GGA-PBEsol predicts that TiRe₂Mo (Fm3̄m) has a volume per atom of 15 Å³ per atom.
GGA-PBEsol gives CdHg₂SeTe₂ (P3m1) a volume per atom of 32 Å³ per atom.
CAM-B3LYP gives MgZn₂Te₃ (Cmc2₁) a volume per atom of 31 Å³ per atom.
HSE gives Ta₂Si (I4/mcm) (+1.2% strain applied along the [100] axis) a volume per atom of 16 Å³ per atom.
r²SCAN predicts that CaYAu₂Zn₂ (C2/m) has a volume per atom of 21 Å³ per atom.
HSE gives Ru₂Ga₂Ge (P3̄m1) a volume per atom of 15 Å³ per atom.
r²SCAN predicts that Ca₆ZrS₈ (Fm3̄m) has a volume per atom of 24 Å³ per atom.
rVV10 predicts that Sb₂SSeTe (P2₁/m) ((010) in-plane biaxial strain of +1%) has a volume per atom of 30 Å³ per atom.
SevenNet-0 (machine-learned potential) predicts that NbTi₃Si₂Ge₂ (Pm) has a volume per atom of 16 Å³ per atom.
PET-MAD-S 1.6 (machine-learned potential) predicts that Ta2NbMoP4 (P3m1) has a volume per atom of 15 Å³ per atom.
r2SCAN+D3(BJ) gives Hf₂S₂SeTe (P3m1) a volume per atom of 25 Å³ per atom.
PET-MAD-S 1.6+D3(BJ) (machine-learned potential) gives Ga₇AlS₈ (P3m1) (+0.5% strain applied along the [112̄0] axis) a volume per atom of 21 Å³ per atom.
BEEF-vdW gives antiperovskite Cr₃PtN (remark: not the ground state; doubtful) a volume per atom of 11 Å³ per atom.
GGA-PBEsol gives Ti₃Fe₃Ir₃In₂Ga (Imm2) a volume per atom of 14 Å³ per atom.
GGA-PBEsol predicts that Ru₆GeSi₂ (P6̄2m) has a volume per atom of 14 Å³ per atom.
optPBE-vdW predicts that Pb3SnS2Se2 (Cmmm) has a volume per atom of 28 Å³ per atom.
GGA-PBEsol predicts that Ca2IrPt3 (R-3m) has a volume per atom of 18 Å³ per atom.
PET-OMat-S (machine-learned potential) predicts that PdNi₂Al (P4/mmm) (at p = 7.5 GPa) has a volume per atom of 12 Å³ per atom.
GGA-PBEsol predicts that SrCo₃AlGa (P6₃/mmc) has a volume per atom of 15 Å³ per atom.
GGA-PBEsol gives Sc₂GaN₃ (Immm) ((001) in-plane biaxial strain of +1.2%) a volume per atom of 11 Å³ per atom.
MACE-MPA-0 (machine-learned potential) gives YMn₂Cd (R3m) a volume per atom of 20 Å³ per atom.
GGA-PBEsol gives Sr₂NiCuSb₂ (P6̄m2) ((0001) in-plane biaxial strain of +1.2%) a volume per atom of 25 Å³ per atom.
r2SCAN+D3(BJ) predicts that SrCaHf₂N₄ (P4mm) ((001) in-plane biaxial strain of -0.8%) has a volume per atom of 16 Å³ per atom.
GGA-PBEsol predicts that TiAg₃ (P6₃/mmc) ((0001) in-plane biaxial strain of -1%) has a volume per atom of 16 Å³ per atom.